{"formula": "orthorhombic ordered Ga0.5Al0.5As0.75Sb0.25", "sg": "Pmm2", "case": "Ge-on-Sb substitution, substituted fraction x = 1/4", "xc": "GGA-PBEsol", "substitutional energy [eV]": 0.59}
{"formula": "Ti3MnO8", "sg": "P63mc", "case": "neutral O vacancy (site 2 of 4), 24-atom cell", "xc": "PW91", "total spin magnetic moment of the cell [μ_B]": 8, "largest single-site spin moment (m_max) [μ_B]": 3.490}
{"formula": "orthorhombic nickel monosilicide (NiSi)", "sg": "Pmmn", "case": "(100) face, thickness t = 7.4 Å", "xc": "r²SCAN", "remark": "doubtful: it includes the strain energy of another functional's geometry", "surface energy γ [J/m²]": 1.65}
{"formula": "orthorhombic Ba2SiO4", "sg": "Pnma", "case": "La substituting for Ba (20-fold site), 1 in 8", "xc": "PBEsol+D3", "total spin magnetic moment of the cell [μ_B]": 1, "largest single-site spin moment (m_max) [μ_B]": 0.544}
{"formula": "monoclinic ScLaY2Si4O14", "sg": "C2", "xc": "LDA", "formation energy referenced to the C2 phases of YScSi2O7 and YLaSi2O7 [meV/atom]": 21.23}
{"formula": "orthorhombic Ti2PbBaO6", "sg": "Amm2", "xc": "GGA-PBE", "D_calc [g cm⁻³]": 6.707, "mean nearest-neighbour (NN) spacing [Å]": 2.025, "mean Pb–neighbor distance (12 nearest neighbors) [Å]": 2.876}
{"formula": "trigonal NbTaN", "sg": "P3m1", "case": "W-on-Ta substitution, substituted fraction x = 1/9", "xc": "r²SCAN", "remark": "doubtful: it includes the strain energy of another functional's geometry", "substitutional energy [eV]": 1.57}
{"formula": "shandite-type Sn2Ni3S2", "sg": "R-3m", "xc": "LDA", "remark": "doubtful", "average DOS within approximately ±0.4 eV of the Fermi level [states/eV per atom]": 0.475}